According to RPBE at r2SCAN's lattice, substitutional sulfur on the oxygen site in m-HfO₂ (charge +2, at a 3-fold site of O, C1 symmetry, atom: the defect's S, with 1 O and 3 Hf as neighbours) has an Einstein frequency along the stiffest axis (all other atoms fixed) of 442 cm⁻¹.

According to hybrid DFT (HSE06), fluorine atom replacing tellurium in a free-standing 2H-MoTe₂ monolayer (remark: may be a broken-symmetry spin state; such sites, shapes and spins missed their lab check) has a spin magnetic moment per supercell, charge state -2 of 1 Bohr magnetons.

At the LAK on r2SCAN geometries level, a Zn atom (bonded to 5 O; 3.77 Å from the defect) at an O vacancy with one H 3.7 Å away (charge +1; as H on metal; the missing O was bonded to 3 In and 1 Zn; the metals nearest to the vacant site are Zn at 1.6 Å, In at 2.1 Å, In at 2.6 Å, Zn at 3.0 Å and In at 3.0 Å) in a-InGaZnO (In:Ga:Zn = 5:1:3) (remark: such values missed their lab check; a learned potential made the glass) shows a zinc-67 quadrupolar coupling C_Q of 17.4 MHz.

At the RPBE//r2SCAN+rVV10 level, the reaction H(g) → H(surface) on rearranged bare β-Si₃N₄(0001) after hydrogen adsorption to a coverage of 4.0 nm⁻² (periodic surface cell, 1.50 nm² in area) (remark: not checked against measurements; its edge-sharing tetrahedra may be unusually reactive) shows a cumulative average reaction energy up to this coverage, starting from zero of -3.52 eV.

At the LAK on r2SCAN geometries level, an O atom (bonded to 1 In and 2 Ga; 3.65 Å from the defect) at an O vacancy with one H 2.1 Å away (charge -1; as H on metal; the missing O was bonded to 1 In and 2 Ga; the metals nearest to the vacant site are Ga at 1.4 Å, In at 1.7 Å, Ga at 2.5 Å, Ga at 3.4 Å and Ga at 3.4 Å) in amorphous In-Ga oxide (In:Ga = 1:1) (remark: such values missed their lab check; a learned potential made the glass; the structure isn't a minimum in HSE06; metals trap two of the electrons, and in HSE06 such forms are almost never as stable as charge +1) shows a ¹⁷O quadrupole coupling C_Q (eQV_zz/h) of 5.88 MHz.

According to r2SCAN with half a core hole, an O atom (neighbours Ga at 1.84 Å (which has 4 O), Zn at 2.11 Å (5 O), In at 2.18 Å (6 O), In at 2.20 Å (6 O)) in a-InGaZnO (In:Ga:Zn = 3:2:1) (quenched structure 5, no defects, broadening of 1 eV, energy axis shifted so the ZnO peak matches experiment) (remark: not checked against measurements; a learned potential made the glass) has an O K-edge σ_abs at peak 1 of 3 of 1.25 Mb, a peak absorption cross section at the oxygen K edge (2nd peak out of 3) of 0.82 Mb and a σ_peak (O K-edge XAS, peak 3 of 3) of 0.36 Mb.

At the HSE06+D3(BJ)//r2SCAN+rVV10 level, Re2 cluster adsorbed on monolayer MoSe₂ (lowest-energy isomer identified, without surface reaction) (remark: the same calculation in r2SCAN+rVV10 missed its lab check; rests on an intact structure that is metastable against reacting with the surface) shows a cluster binding energy per atom vs. separated adatoms on the surface (positive = bound) of 1.34 eV, a detachment energy of one atom to an isolated adatom of 2.69 eV and an Eb = (E_slab + n E_atom − E_cluster/slab)/n of 2.59 eV.

According to rev-vdW-DF2, the reaction Zr(MeCp)2* + H* → Zr(MeCp)* + MeCpH* on Si-terminated ZrSi2(021) (axes c < a < b) (MeCpH: 1-methylcyclopentadiene) (remark: the saddle is only one stage's, and another may be higher; DFT didn't follow the whole path) has a Zr-C bond length in the transition state (breaking bond) of 2.58 Å, a TS C···H distance (bond formation) of 1.40 Å, a modulus of the imaginary harmonic frequency of the transition structure on a rigid slab of 1030 cm⁻¹, a q_Bader(ads) at the TS of 0.68 e and an E_ZPE(TS) − E_ZPE(IS) of -0.10 eV.

At the BEEF-vdW on rev-vdW-DF2 geometries level, an ordered monolayer of the carboxylic acid C3H6O2 (R-COOH → RCOO* + H*, R = ethyl, H* on a surface anion) on bare GaN(10-10) (remark: not checked against measurements; a small difference, which magnifies errors) shows a grafting energy per additional molecule between grafting densities of 2.43 and 3.04 nm⁻² (negative = favourable) of -3.3 eV and a grafting energy per additional molecule between grafting densities of 3.04 and 4.06 nm⁻² (negative = favourable) of -2.3 eV.

At the r2SCAN+rVV10 level, an unsupported 8-cation-layer (011) slab cleaved from ferroelectric o-ZrO₂ (Pca21) (polar axis along c, clean surfaces) (remark: not checked against measurements; it may have no barrier to the lower form; only metastable) shows a vertical distance from cation layer 1 to cation layer 2, counted from the surface with positive bound charge of 1.342 Å, a vertical distance from cation layer 2 to cation layer 3, counted from the surface with positive bound charge of 2.065 Å, a vertical distance from cation layer 3 to cation layer 4, counted from the surface with positive bound charge of 1.692 Å, a vertical distance from cation layer 4 to cation layer 5, counted from the surface with positive bound charge of 2.069 Å, a vertical distance from cation layer 5 to cation layer 6, counted from the surface with positive bound charge of 1.494 Å and a vertical distance from cation layer 6 to cation layer 7, counted from the surface with positive bound charge of 2.072 Å.

According to PBEsol on r2SCAN+rVV10 geometries, a (0001) slab in vacuum with 7 cation layers cleaved from bulk wurtzite ZnO (space group P6_3mc) (2×2 cell, with 2 × (OH⁻ added on the positive face and H⁺ added on the negative face), doped with 2 N for O and 1 O vacancy per 36 Å² cell, dopants in the middle layers) (remark: not checked against measurements; unsure, as the film's gap is nearly or fully closed in r2SCAN+rVV10; sensitive to the arrangement of H; its sign can depend on which middle layer the dopants took) has a doping-induced change in the vacuum level difference (positive polar surface minus negative polar surface) of 0.06 eV.

According to DFT (r2SCAN), an O atom (bonded to 2 In and 2 Zn; 3.18 Å from the defect) at interstitial H (charge -1; as a hydroxyl; nearest metals Zn at 2.3 Å, Zn at 2.4 Å, Zn at 2.5 Å, Zn at 2.5 Å and Zn at 2.5 Å) in amorphous In-Zn oxide (In:Zn = 1:3) (remark: such values missed their lab check; a learned potential made the glass; it may ionize in a larger cell; metals trap two of the electrons, and in HSE06 such forms are almost never as stable as charge +1) has a ¹⁷O quadrupole coupling C_Q (eQV_zz/h) of 1.99 MHz and a η (EFG) of 0.83.

According to r2SCAN+rVV10, the added Zr atom (originally bonded to 6 F) carrying 3 acnac (the surface has 3 F fewer; acnac = 4-iminopent-2-en-2-olate) on β-ZrF₄(100) with one extra ZrF₄ unit (periodic surface cell, 1.54 nm² in area) (remark: a state may be metastable) has an atomic charge of Zr from Bader analysis of 2.70 e, a summed ligand Bader charge of -1.66 e, an outward atomic displacement of Zr of 1.03 Å, a shortest bond length between the Zr atom and the surface of 2.19 Å and a remaining surface coordination of the Zr atom, ligands excluded of 2.

At the DFT (r2SCAN) level, Ga on Si's site next to Sc on Si's site in 4H-SiC in P63mc (in its lowest form at each charge) (remark: the pair may not be bound; its two charges lie on unlike sites or axes; not checked against measurements) shows a (−/2−) charge transition level above the VBM of 0.96 eV, a pressure coefficient of the (-1/-2) charge transition level with respect to the valence band edge of 7 meV/GPa and a pressure derivative of the (-1/-2) level depth below the conduction-band minimum of -5 meV/GPa.

According to r2SCAN ΔSCF, an O atom (neighbours Ga at 1.85 Å (which has 4 O), Zn at 1.93 Å (4 O), In at 2.12 Å (4 O); 2.63 Å from the defect) at an O vacancy (charge +2; the missing O was bonded to 2 Ga; nearest metals Ga at 1.6 Å, Ga at 2.7 Å, Zn at 2.8 Å, Ga at 3.1 Å and In at 3.5 Å) in amorphous In-Ga-Zn oxide (In:Ga:Zn = 1:3:2) (remark: not checked against measurements; a learned potential made the glass; includes a lasting rearrangement of the glass; without the cell's charged background, about 0.2 eV higher per unit of positive charge) has an oxygen 1s core-level binding energy minus its mean value in the film without defects of 0.04 eV.

At the DD-r2SCAN level, Al on Ge's site next to N on O's site in rutile GeO2 in P42/mnm (in its lowest form at each charge) (remark: depends on the cell's size; not checked against measurements) shows a relaxation volume in charge state +4 with the Fermi level at the valence band maximum of 14.8 Å³, a relaxation volume in charge state +4 with the Fermi level at the conduction band minimum of 48.3 Å³, a strain derivative of the defect formation energy, dE_f/dε, for biaxial tension in the (001) plane, q = +4, EF at the VBM of -402 meV/%, a strain derivative of the defect formation energy for uniaxial stress along [100] (tensile strain positive), charge state +4, EF at the VBM, minimum over defect orientations of -173 meV/% and a max. dE_f/dε over orientations (uniaxial stress ∥ [100], tensile ε > 0, q = +4, EF = E_VBM) of -37 meV/%.

At the DFT (r2SCAN) level, polar o-Hf₀.₅Zr₀.₅O₂ co-doped on the cation sublattice with Ge (6.25%) and Ce (6.25%) (fully relaxed, one Hf₁₄Zr₁₄Ge₂Ce₂O₆₄ special quasirandom structure (SQS), single-domain, x_1 along the long axis and x_3 along P, with P referenced to fluorite) (remark: not checked against measurements) shows a piezoelectric constant e33 of -1.79 C/m², a piezoelectric constant e31 of -2.26 C/m², a piezoelectric constant e32 of -1.75 C/m², a piezoelectric constant e15 of -0.47 C/m² and a piezoelectric constant e24 of 1.05 C/m².

At the RPBE on r2SCAN geometries level, lithium hopping between interstitial positions in Ti₃SiC₂ in P6₃/mmc (remark: not checked against measurements) shows a migration barrier within the (001) plane of 0.30 eV, an upper bound on the migration barrier for three-dimensional diffusion of 4.14 eV and a dissolution energy of Li at the rate-limiting saddle point (reference: bulk lithium) of 1.58 eV.

At the r2SCAN with semicore states level, a Zn atom (bonded to 4 O at 1.86 to 2.18 Å) in a-InGaZnO (In:Ga:Zn = 10:1:1) (pristine structure from quench run 7) (remark: such values missed their lab check; a learned potential made the glass) shows a zinc-67 quadrupolar coupling C_Q of 51.0 MHz.

At the r2SCAN molecular dynamics level, one impact of a neutral 50 eV Ar atom on O/Mo(110) (2×1), θ = 0.5 ML, threefold-hollow adsorption (incident at 75° from the normal, on a line that passes 1.74 Å from O 1.1 Å above the top and 1.92 Å from O 1.1 Å above the top, slab at 0 K) (remark: one trajectory, not a mean) shows an Ar projectile depth at deepest penetration (from the topmost host atom, positive downward) of -2.36 Å, a minimum over time of the distance from the projectile to the nearest Mo atom of 2.58 Å, a minimum over time of the distance from the projectile to the nearest O atom of 1.66 Å, a maximum Mo recoil energy in the slab of 2.13 eV and a maximum O recoil energy in the slab of 4.33 eV.

At the r2SCAN-D4/SMD//B3LYP-D4 level, the aqueous-phase process Si(NH₂)₃(NHSiF₃) + H₃PO₄ → Si(NH₂)₄ + SiF₃(OP(O)(OH)₂) (un-ionized molecules at 1 M in pure water, without explicit solvation) (remark: checked against only a few measurements) shows a ΔG_rxn at 25 °C of 3.3 kJ/mol.

According to hybrid DFT (HSE06), substitutional tantalum on the hafnium site paired with an oxygen vacancy defect in ordered Hf₀.₅Zr₀.₅O₂ in Pc (polar orthorhombic phase, Hf and Zr in alternate (001) planes, charge 0, spin 1/2, on the O site with 2 Hf and 2 Zr at a mean 2.19 Å, about C1 symmetry, nucleus: Zr with 6 O at 2.07 to 2.21 Å, 3.32 Å from the atom with the most spin) has a ∫(ρ↑ − ρ↓) dV over the atom's Voronoi cell of 0.028 electrons and an atomic d spin population ρd (PAW sphere) of 0.015 electrons.

At the BEEF-vdW on rev-vdW-DF2 geometries level, an ordered monolayer of the carboxylic acid C9H18O2 (R-COOH → RCOO* + H*, R = octyl, H* on a surface anion) on pristine (100) face of MgO (3.25 × 10¹⁴ molecules/cm², 2 per cell) (remark: this kind of calculation missed its lab check; such changes were mostly too negative) shows a coating-induced work function change Δφ from the vacuum level shift under flat-band conditions of 0.79 eV.

At the RPBE//rev-vdW-DF2 level, Ti(NH2)Cp2 adsorbed on N/Ti-terminated TiN(100) (remark: the same calculation in rev-vdW-DF2 missed its lab check) shows a formation energy taking Ti(s), CH₄(g), NH₃(g) and H₂(g) as the reference states of 11.78 eV.